r²SCAN gives a Ga atom (bonded to 4 O; 2.56 Å from the defect) at interstitial H (charge -1; as H on metal; nearest metals Zn at 1.6 Å, Zn at 1.8 Å, Ga at 2.6 Å, Zn at 2.7 Å and In at 3.2 Å) in amorphous InGaZnO4 (remark: not checked against measurements; a learned potential made the glass; usually not the lowest form at this charge; without the cell's charged background, about 0.2 eV higher per unit of positive charge; with the core hole its sign may differ) an initial-state Ga 1s binding-energy shift (relative to its element's mean in the defect-free film) of -0.15 eV and an initial-state Ga 1s binding-energy shift (relative to the same atom without the defect) of -0.05 eV.

r²SCAN gives a Ga atom (bonded to 4 O; 3.83 Å from the defect) at an O vacancy holding one H (charge -1; as H on metal; the missing O was bonded to 3 Ga; nearest metals Ga at 1.7 Å, Ga at 1.9 Å, Ga at 2.3 Å, Ga at 3.4 Å and Ga at 3.6 Å) in non-crystalline Ga₂O₃ (remark: not checked against measurements; a learned potential made the glass; metals trap two of the electrons, and in HSE06 such forms are almost never as stable as charge +1; without the cell's charged background, about 0.2 eV higher per unit of positive charge; with the core hole its sign may differ) an initial-state Ga 1s binding-energy shift (relative to its element's mean in the defect-free film) of 0.16 eV and an initial-state Ga 1s binding-energy shift (relative to the same atom without the defect) of 0.26 eV.